Simulation summary

At the PBE+D3(BJ) level, InGa2AlSe6 [R3] (remark: doubtful) shows a density of states within about 0.2 eV of the Fermi level of 0.012 states/eV per atom.
According to PBEsol, InCu3O2 [R-3m] (+1.2% biaxial strain in the (0001) plane) (remark: without LO-TO splitting) has a top optical phonon of 619 cm-1.
At the PBE level, SiTeO4 [Cmmm] (at 20 GPa) shows a lattice constant a of 6.586 Å, a lattice constant b of 6.513 Å, a lattice constant c of 2.879 Å, a density of 5.908 g/cm³, a mean distance to the nearest neighbour of 1.830 Å and a shortest distance from O to its first shell of neighbours of 1.732 Å.
At the PBE level, AlH2F [P4/mmm] shows a density of 1.874 g/cm³, a mean distance to the nearest neighbour of 1.735 Å, a lattice constant a of 3.399 Å, a lattice constant c of 3.682 Å and a mean distance from the Al site to its 4 nearest neighbours of 1.699 Å.
At the r2SCAN level, Pb2CuCdO4 [P4/mmm] shows a volume of 16.4 Å³/atom.
According to MS2, B1 HoAs (remark: doubtful: the cell isn't fully relaxed) has a net moment of 1.90 μB/atom.
According to PBE+D3(BJ), VSnSe4 [P-3m1] (strained +3.6% in shear between [1-100] and [0001]) has a net moment of 0.18 μB/atom.
According to HSE06, a two-dimensional structure of Bi2SeS2 has a computed band gap of 1.87 eV.